| Compound | Space group | System | Functional | Remark | Result |
|---|---|---|---|---|---|
| layered hexagonal (held flat) GaN with In on 16.7% of the cation sites | - | clamped to the wurtzite phase's (0001) plane at -3% biaxial strain, one quasi-random Ga40In8N48 cell | DFT-PBEsol | not checked against measurements | lattice constant a 3.144 Å; lattice constant c 6.011 Å |
| indium gallium zinc oxide | P2/m, monoclinic | Al–vacancy defect pair (AlZn–VGa), with its cations ordered, net spin 1 μB at charge -1 and 0 μB at charge -2 | DFT-r2SCAN | one charge is never the lowest (negative U); the same atoms are lower as another defect; from an extrapolated curve; such barriers missed their lab check, and real ones can be far lower | classical capture barrier from the configuration-coordinate curves (hole capture at charge -2) 0.04 eV |
| bare anatase TiO2(101) | - | surface Ti atom (bonded to 5 O, and to N of the adsorbate; 0.7 Å below the adsorbate-free surface's top heavy atom) beside intact adsorbed NH3, coverage 0.86 per nm² | r²SCAN+rVV10 | - | shortest bond length Ti-O 1.83 Å; longest bond length Ti-O 2.04 Å; bond length Ti-N (to the adsorbate) 2.26 Å |
| sinoite (disilicon dinitride oxide) | - | Cu-on-Si substitution (CuSi), net spin 2 μB at charge -1 and 1 μB at charge -2 | DD-r²SCAN | such values missed their lab check | vertical emission energy if radiative (electron capture at charge -1) 4.01 eV; vertical photoionization energy (electron release from charge -2) 5.54 eV; vertical emission energy if radiative (hole capture at charge -2) 2.51 eV; vertical photoionization energy (hole release from charge -1) 4.04 eV |
| a-In-Zn-O (cation ratio In:Zn = 1:2) | - | Zn atom (bonded to 4 O at 1.89 to 2.05 Å), defect-free, quenched sample 5 | DFT-r2SCAN | such values missed their lab check; a learned potential made the glass | quadrupole coupling C_Q of ⁶⁷Zn -21.9 MHz; field-gradient asymmetry η 0.37 |
| elemental silicon | - | Au–Ge defect pair (AuSi–GeSi), charge 0, spin 3/2, about C3v symmetry, nucleus: Si with 4 Si at 2.34 to 2.36 Å, 3.87 Å from the atom with the most spin, mean of 6 alike | PBEsol on HSE06 geometries | the ground state is unsure; the isotropic part lacks core polarization | isotropic ²⁹Si hyperfine coupling a -3.79 MHz; axial ²⁹Si hyperfine coupling b (A∥ = a + 2b) -1.22 MHz |
| a-In-Zn-O (cation ratio In:Zn = 5:1) | - | O atom (bonded to 2 In and 2 Zn; 3.13 Å from the defect) at interstitial H (charge -1; as H on metal; nearest metals Zn at 1.7 Å, In at 1.9 Å, In at 2.3 Å, In at 3.1 Å and In at 3.4 Å) | DFT-r2SCAN | such values missed their lab check; a learned potential made the glass; usually not the lowest form at this charge | quadrupole coupling C_Q of ¹⁷O -3.15 MHz; field-gradient asymmetry η 0.71 |
| O_i near the a-HfO₂/a-InGaZnO₄ interface | - | 0.8 Å into the amorphous InGaZnO4 from interface 2, bonded to 1 Hf + 1 In + 1 O at charge +1, bonded to 1 Ga + 2 Hf at charge -2, Fermi level at the VBM of amorphous InGaZnO4, against O2 molecules | DFT-r2SCAN | one site in one model; includes a wider rearrangement of the stack; the defect moves or rebonds away from this site; its depth differs with its charge; not checked against measurements | formation energy (charge -1) 2.62 eV |
| the aqueous cleavage of the Si-O bond of Si(OSiH3)(OH)2-OSiH3 (a cluster model of SiO2) by HF2⁻ | - | 2 further explicit waters, etchant at 1 mol/L, associative path | ωB97M-V/C-PCM//B3LYP-D4 | this method missed its lab check; the change with temperature is unreliable | log10 of the Eyring rate per bond in s⁻¹ (80 °C, 1 mol/L of etchant) 4.9 |
| monoclinic hafnium(IV) oxide | P2₁/c, monoclinic | Ca–S defect pair (CaHf–SO), charge -1, spin 1/2, on the O site with 3 Hf at a mean 2.08 Å, about C1 symmetry | r²SCAN on HSE06 geometries | this charge is never the stable one | net spin on all the Ca atoms 0.02 electrons; net spin on all the Hf atoms 0.00 electrons; net spin on all the O atoms 0.42 electrons; net spin on all the S atoms 0.56 electrons |
| interstitial O in the HfO₂/Si(001) interface region | - | 0.9 Å into the Si from interface 2, the lower (001) face of Si against HfO2, bonded to 2 Si at charge 0, bonded to 2 Si at charge -2 | TASK | one site in one model; shallow levels aren't counted | stable charge across the gap of Si 0.00 e |
| amorphous 1:2:1 indium-gallium-zinc oxide | - | O atom (of a hydroxyl; neighbours Ga at 1.93 Å (which has 5 O), Ga at 1.94 Å (4 O); H at 0.970 Å; 0.97 Å from the defect) at interstitial H (charge +1; as a hydroxyl; nearest metals Ga at 2.5 Å, Ga at 2.5 Å, Zn at 2.9 Å, In at 3.0 Å and In at 3.9 Å) | LAK on r²SCAN geometries | such values missed their lab check; a learned potential made the glass | quadrupole coupling C_Q of ¹⁷O 7.38 MHz; field-gradient asymmetry η 0.87 |
| a-Ga-Zn-O (cation ratio Ga:Zn = 2:1) | - | O atom (bonded to 3 Ga; 2.61 Å from the defect) at interstitial H (charge -1; as a hydroxyl; nearest metals Ga at 2.4 Å, Zn at 2.7 Å, Ga at 2.7 Å, Ga at 3.0 Å and Zn at 3.1 Å) | DFT-r2SCAN | such values missed their lab check; a learned potential made the glass; metals trap two of the electrons | quadrupole coupling C_Q of ¹⁷O 5.52 MHz; field-gradient asymmetry η 0.21 |
| amorphous Ga-Zn oxide (Ga:Zn = 5:1) | - | Ga atom (bonded to 5 O at 1.91 to 2.07 Å), defect-free, quenched sample 6 | HSE06 on r²SCAN geometries | such values missed their lab check; a learned potential made the glass; the sign means little, as η is near 1 | quadrupole coupling C_Q of ⁷¹Ga -14.4 MHz |
| Te-substituted AlP (F-43m, P-site dopant fraction 6.25%, dopant concentration 1.5×10²¹ cm⁻³) | - | periodic array of neutral dopants, at the undoped r2SCAN lattice, no spin-orbit coupling | LAK on r²SCAN geometries | not checked against measurements | Fermi level above the conduction band edge (undoped host with as many electrons in rigid bands) 0.477 eV; density of states at the Fermi level (undoped host with as many electrons in rigid bands) 5.8e+21 per eV per cm³ |
| Si-Ge bond oxidation in an aqueous medium with H₂O₂ as the oxidizing agent (SiGe represented by a SiH₂(GeH₃)-GeH₃ cluster) | - | 6 further explicit waters, etchant at 1 mol/L, multistep oxidation | LC-ωPBE-D3(BJ)/SMD//B3LYP-D4 | this method missed its lab check; the change with temperature is unreliable; ωB97M-V's barriers for Ge and SiGe are far above those from measured etch rates | log10 of the Eyring rate per bond in s⁻¹ (80 °C, 1 mol/L of etchant) -10.0 |
| low-temperature quartz SiO₂(0001) with 9.7 F per nm² | - | etch step (*O)2SiF2 + F(g) → (*O)SiF3 + *O• (F• breaking the Si-O back bond, from the Si side), 1.44 nm² cell | RPBE//r²SCAN+rVV10 | not checked against measurements | adsorption energy before reaction (negative if bound) -0.09 eV; reaction energy (from the separated reactants to the product) -0.53 eV; reaction energy (from the separated reactants to the product, at the best site found) -0.80 eV |
| phosphorus at the coherent Ir(111)//Ru(0001) interphase boundary | - | one solute atom per 0.77 nm², matched at 1:1 surface cells, rotated by 0°, Ru strained by 0.5% and 0.5% | DFT-r2SCAN | this method missed its lab check; an idealized interface, with no sites tried inside the Ru; the conductor would break within itself first | Rice-Wang change in the work of separation per solute atom (negative if embrittling) (solute on the Ir fracture surface) -3.51 eV; change in the work of separation per area (solute on the Ir fracture surface) -0.73 J/m² |
| aluminium | Fm3̄m, cubic | Os_Al at the 1/2⟨110⟩ edge dislocation, Burgers vector 1/2⟨110⟩, line along ⟨112⟩, glide plane (111), one defect per 9.8 Å of line | DFT-PBEsol | the same calculation in r2SCAN missed its lab check | binding energy to the dislocation (positive if they attract) 0.22 eV |
| Cl diffusion along the Σ5 (310)[001] symmetric tilt grain boundary in fcc Cu | - | - | RPBE | the same calculation in r2SCAN missed its lab check | segregation energy from its most stable site in bulk Cu (negative if bound) -1.15 eV |
| chlorine-passivated Si₀.₅Ge₀.₅(100)-2×1 surface with a single Cl bonded to every dimer atom | - | etch step (*Ge)2SiCl2 + H(g) → (*Ge)SiHCl2 + *Ge• (H• breaking the Si-Ge back bond, from the Si side; once the site has reacted with 1 Cl2), at a site with one Si that starts bonded to Cl at 2.03, Cl at 2.09, Ge at 2.37 and Ge at 2.43 Å, whose 2.43 Å bond breaks, 1.22 nm² cell | r²SCAN+rVV10 | includes the strain of a crowded layer; one random arrangement of the alloy; the saddle may be that of another motion | change in the cell's outward dipole (at the transition state, from the surface before the step) 0.00 e Å; Hirshfeld charge of the reacting Ge atom (at the transition state) 0.00 e; Hirshfeld charge of the reacting Si atom (at the transition state) 0.17 e; Hirshfeld charge of the reacting H atom (at the transition state) -0.01 e |
| 4H-carborundum | - | N–S defect pair (NC–SC), in its lowest form at each charge | DFT-HSE06 | not checked against measurements | relaxation volume (charge +1, Fermi level at the valence band top) 9.0 Å³; relaxation volume (charge +1, Fermi level at the conduction band bottom) 9.3 Å³; slope of the formation energy with tensile biaxial strain in the (001) plane (charge +1, Fermi level at the valence band top) -343 meV/%; slope of the formation energy with tensile strain under uniaxial stress along [100] (charge +1, Fermi level at the valence band top, minimum over orientations) -162 meV/%; slope of the formation energy with tensile strain under uniaxial stress along [100] (charge +1, Fermi level at the valence band top, maximum over orientations) -83 meV/% |
| CH₂CH₂OH adsorbed on Ru(0001) precovered with 1.3 cod per nm² | - | 1.59 nm² cell, cod: 1,5-cyclooctadiene | rev-vdW-DF2 | this method missed its lab check on clean surfaces | formation energy (against CH4(g), H2O(g) and H2(g)) 1.43 eV |
| amorphous Al2O3 on amorphous InGaZnO4 | - | added F atom (bonded to 1 Al at 1.81 Å and 1 Ga at 1.91 Å with an angle of 120°; 0.9 Å into the amorphous Al2O3 from the interface) at an O vacancy with added F (charge +1; 0.9 Å into the amorphous Al2O3 from the interface) in a stack | PBEsol ΔSCF on HSE06 geometries | atoms' shifts narrowly missed their lab check; one small model of the interface; includes a wider rearrangement of the stack; atoms move off their sites | core-level F 1s binding energy (on a scale that puts the mean O 1s line of the amorphous Al2O3 at 531 eV, calibrated to one measured line of each element) 686.40 eV |